[PET-OMat-S (machine-learned potential)] LiAgFe2O4 [P2/m, monoclinic] (remark: without LO-TO splitting): maximum zone-center phonon frequency (no LO-TO splitting) = 638 cm^-1
[GGA-PBE] Ag5InSn2 [Pmm2, orthorhombic], biaxially strained by +2.4% in the (010) plane: longest In bond length in the first coordination shell = 3.317 Å, ε⊥ (normal to the (010) plane) = -2.988 %
[EAM (force field)] TiTa7 [P2/m, monoclinic]: bulk modulus B = 177 GPa
[HSE06@PBE] B2AsSb [P3m1, trigonal], biaxially strained by -2.4% in the (0001) plane, cell otherwise fixed: theoretical E_gap = 1.1 eV
[HSE] Li7Mn4RhO12 [C2, monoclinic]: maximum local spin moment = 3.705 Bohr magnetons
[SevenNet-0 (machine-learned potential)] Cs2FBr [P4/mbm, tetragonal]: second-order elastic constant C44 = 5.36 GPa, Poisson's ratio (Voigt–Reuss–Hill average) = 0.297, longitudinal sound velocity vl (polycrystalline) = 2.385 km/s, S-wave velocity of the polycrystalline material = 1.281 km/s, elastic Debye temperature θD = 126.8 K
[SevenNet-l3i5 (machine-learned potential)] Sr2SnTiO6 [Amm2, orthorhombic]: volume = 13 Å³ per atom
[GGA-PBE] PbO (lead(II) oxide), nanosheet, biaxial strain ε∥ = +1.5%: total energy per atom referenced to zero strain = 2.902 meV per atom, mean in-plane 2D stress (positive = tensile) = 0.687 N/m
[GGA-PBE] BiGaO3 [C2/m, monoclinic], -0.8% [001] uniaxial strain: theoretical smallest direct gap = 1.772 eV
[GGA-PBE] L10 TiGa [P4/mmm], at 3 GPa: average DOS within approximately ±0.2 eV of the Fermi level = 0.706 states/eV per atom, average Fermi velocity = 4.217 10⁵ m/s
[r²SCAN] VNbO4 [Cmmm], +3% biaxial strain in the (001) plane, other dimensions held: net magnetic moment μ = 0.3 μ_B/atom
[MS2] NbMoRu2 [P4/mmm, tetragonal]: volume = 15 Å³ per atom
[PET-MAD-S 1.6 (machine-learned potential)] YSc2In3N6 [P3m1, trigonal], biaxially strained by +1% in the (0001) plane: total energy per atom referenced to zero strain = 3.203 meV per atom, direction-averaged in-plane stress σip (positive for tension) = 4.018 GPa
[GGA-PBE] NaO [Pm-3m]: average DOS within approximately ±0.4 eV of the Fermi level = 1.169 states/eV per atom, E − E(P-62m) = 460.7 meV per atom
[rVV10] Sn4S2TeSe [Pm, monoclinic], biaxially strained by -2.4% in the (001) plane (remark: doubtful: the gap is so narrow that the bands may be inverted): electron effective mass = 0.30 m_e
[LDA] LaYO3 [P-3m1], +0.8% biaxial strain in the (0001) plane: electron effective mass = 1.04 m_e